At the r2SCAN molecular dynamics level, the recoil ejection of OH from the surface of chlorinated α-Al2O3(0001), with 5.1 terminal Cl and 5.1 bridging OH per nm² (single trajectory, recoil energy 10.66 eV, whole OH group kicked along the outward surface normal, 3 O–Al bonds to the surface, group's O atom 2.63 Å below the topmost atom, 1.37 nm² cell, 0 K) shows an OH restoring force (t = 63.67 fs) of 0.26 eV/Å, an OH restoring force (t = 78.91 fs) of 0.10 eV/Å and an OH restoring force (t = 94.5 fs) of 0.05 eV/Å.
At the r2SCAN molecular dynamics level, the recoil ejection of OH from the surface of rearranged form of amorphous HfO2 with F, then modified (added HF: 3.3 per nm²) (single trajectory, recoil energy 8.114 eV, whole OH group kicked along the outward surface normal, 3 O–Hf bonds to the surface, group's O atom 3.07 Å below the topmost atom, 1.19 nm² cell, 0 K) (remark: a learned potential made the glass) shows an OH restoring force (t = 77.11 fs) of 0.31 eV/Å and an OH restoring force (t = 98.53 fs) of 0.09 eV/Å.